DFT results

Within LDA, SrAg$_5$ (space group #191) (biaxially strained by -1.5% in the (11-20) plane) is found to have an average DOS within approximately ±0.2 eV of the Fermi level of 0.413 states/eV per atom.

Mg$_2$PdNi (space group #123) was studied in AM05, where its average DOS within approximately ±0.2 eV of the Fermi level equals 0.364 states/eV per atom.

Within mBEEF, InCu$_2$Sn$_4$ (space group #166) (biaxially strained by +2% in the (11-20) plane) is found to have an average DOS within approximately ±0.2 eV of the Fermi level of 0.395 states/eV per atom.

Within WC, TaMoW$_6$ (space group #123) (remark: doubtful: the k-mesh, or the interpolation on it, may be too coarse) is found to have an average DOS within approximately ±0.2 eV of the Fermi level of 0.391 states/eV per atom.

HfTaCN (space group #51) was studied in SCAN, where its average DOS within approximately ±0.2 eV of the Fermi level equals 0.262 states/eV per atom.

Hf$_2$RuAu (space group #225) was studied in HSE06, where its average DOS within approximately ±0.2 eV of the Fermi level equals 0.592 states/eV per atom, its mean Fermi speed equals 5.151 10⁵ m/s, its elastic stiffness coefficient c$_{11}$ equals 176.8 GPa, its elastic stiffness coefficient c$_{12}$ equals 177.4 GPa and its elastic stiffness coefficient c$_{44}$ equals 65.19 GPa.

Within LAK, TiAl2Si2 (space group P-3m1) (on the lattice of ScAl2Si2) is found to have an average DOS within approximately ±0.2 eV of the Fermi level of 0.470 states/eV per atom.

Ru2Co2Ni (space group P2/m) (-3% biaxial strain in the (001) plane) was studied in PBEsol+SOC, where its average DOS within approximately ±0.2 eV of the Fermi level equals 1.257 states/eV per atom, its maximum local spin moment equals 1.712 μ_B and its largest orbital moment magnitude on any atom equals 0.077 μ_B.

Rh3Zn (space group P63/mmc) was studied in r2SCAN+SOC, where its average DOS within approximately ±0.2 eV of the Fermi level equals 1.140 states/eV per atom.

Within r2SCAN, HfNb2 (space group P-6m2) is found to have an average DOS within approximately ±0.2 eV of the Fermi level of 1.078 states/eV per atom, a mean Fermi speed of 3.504 10⁵ m/s, a polarization-averaged intraband plasma energy of 4.840 eV, a basal-plane Drude plasma energy ħω_p of 4.881 eV, an intraband plasma frequency ω$_p$ (E ∥ c) of 4.758 eV and a bulk resistivity × MFP, directional mean of 9.448 10⁻¹⁶ Ω m².

WPt$_5$ (space group #189) was studied in PBEsol, where its average DOS within approximately ±0.2 eV of the Fermi level equals 1.080 states/eV per atom.

Within LDA, CaIrAg (space group #74) is found to have an average DOS within approximately ±0.2 eV of the Fermi level of 0.821 states/eV per atom.

Within vdW-DF-cx, ScPtIn (space group #189) is found to have an average DOS within approximately ±0.2 eV of the Fermi level of 0.676 states/eV per atom.

SnAgIn (space group #129) was studied in PBEsol, where its average DOS within approximately ±0.2 eV of the Fermi level equals 0.352 states/eV per atom, its polarization-averaged intraband plasma energy equals 7.014 eV, its basal-plane Drude plasma energy ħω_p equals 7.750 eV, its intraband plasma frequency ω$_p$ (E ∥ c) equals 5.239 eV, its bulk resistivity × MFP, directional mean equals 11.91 10⁻¹⁶ Ω m² and its (ρλ)_ab equals 9.820 10⁻¹⁶ Ω m².

SnPtS$_2$Se$_2$ (space group #164) was studied in rev-vdW-DF2, where its average DOS within approximately ±0.2 eV of the Fermi level equals 0.142 states/eV per atom, its shear modulus (VRH average) equals 22.80 GPa, its E$_{Hill}$ equals 58.02 GPa, its elastic stiffness coefficient c$_{11}$ equals 133.7 GPa, its elastic stiffness coefficient c$_{12}$ equals 47.15 GPa and its elastic stiffness coefficient c$_{13}$ equals 27.70 GPa.

Within WC, HfZrAuZn (space group P4mm) is found to have an average DOS within approximately ±0.2 eV of the Fermi level of 0.905 states/eV per atom and a mean Fermi speed of 2.541 10⁵ m/s.

CsCl-type RuAl (under uniaxial strain of -3.6% in the [001] direction, other dimensions fixed) was studied in r2SCAN, where its average DOS within approximately ±0.2 eV of the Fermi level equals 0.709 states/eV per atom, its mean Fermi speed equals 6.102 10⁵ m/s, its polarization-averaged intraband plasma energy equals 8.290 eV, its basal-plane Drude plasma energy ħω_p equals 8.231 eV, its intraband plasma frequency ω$_p$ (E ∥ c) equals 8.405 eV and its bulk resistivity × MFP, directional mean equals 5.451 10⁻¹⁶ Ω m².

LaPdTe (space group P-6m2) was studied in r2SCAN, where its average DOS within approximately ±0.2 eV of the Fermi level equals 0.787 states/eV per atom, its mean Fermi speed equals 3.314 10⁵ m/s, its polarization-averaged intraband plasma energy equals 3.280 eV, its basal-plane Drude plasma energy ħω_p equals 2.884 eV, its intraband plasma frequency ω$_p$ (E ∥ c) equals 3.954 eV and its bulk resistivity × MFP, directional mean equals 16.53 10⁻¹⁶ Ω m².

GaP (space group #107) was studied in HISS, where its average DOS within approximately ±0.2 eV of the Fermi level equals 0.284 states/eV per atom and its mean Fermi speed equals 9.557 10⁵ m/s.

beta-MgAgSb (space group #129) was studied in r2SCAN+rVV10, where its average DOS within approximately ±0.2 eV of the Fermi level equals 0.109 states/eV per atom.

Within OFR2, CaCuPN (space group #129) is found to have an average DOS within approximately ±0.2 eV of the Fermi level of 0.187 states/eV per atom.

TiNi$_3$Al$_2$ (space group #123) was studied in PBEsol+SOC, where its average DOS within approximately ±0.2 eV of the Fermi level equals 0.822 states/eV per atom.

Ti2Se3 (space group R-3c) (+1% biaxial strain in the (0001) plane, other dimensions held) was studied in r2SCAN, where its average DOS within approximately ±0.2 eV of the Fermi level equals 0.524 states/eV per atom, its total energy per atom referenced to zero strain equals 1.415 meV/atom and its mean in-plane stress σ$_∥$ (positive = tensile) equals 1.374 GPa.

LaRhP (space group #187) was studied in TPSS, where its average DOS within approximately ±0.2 eV of the Fermi level equals 0.664 states/eV per atom and its mean Fermi speed equals 4.114 10⁵ m/s.